With PBEsol ΔSCF on r2SCAN+rVV10 geometries, we obtain for an F atom (bonded to H, and to Ti of the surface; donating an H bond to O) of intact adsorbed HF on clean anatase TiO2(101) surface (at a coverage of 0.86/nm²) (remark: its lab check passed, but had no case like this) a core-level F 1s binding energy (from the vacuum level of the adsorbate-free surface, calibrated to one measured line) of 692.36 eV.

Calculations on the polar Pca2₁ phase of Hf0.5Zr0.5O2 with 12.5 cat.% Ti ((001) film with εxx = εyy = 0% in the film plane, one Hf14Zr14Ti4O64 SQS supercell, all polar units switched together via the tetragonal phase) with r2SCAN+rVV10 (remark: the tetragonal structure is distorted) yield a mean travel of the anions relative to the cations of 0.558 Å and an effective charge of an anion over its travel of -1.96 e.